{"formula": "NiCp(NO) adsorbed on Ni/Si-terminated NiSi(111)", "xc": "rev-vdW-DF2", "shortest bond from adsorbate Ni to surface Si [Å]": 2.31, "shortest bond from adsorbate Ni to surface Ni [Å]": 2.65, "shortest bond from adsorbate N to surface Si [Å]": 1.80, "shortest bond from adsorbate O to surface Si [Å]": 1.79, "longest Ni-C bond length within the adsorbate [Å]": 2.15, "longest C-C bond length within the adsorbate [Å]": 1.45}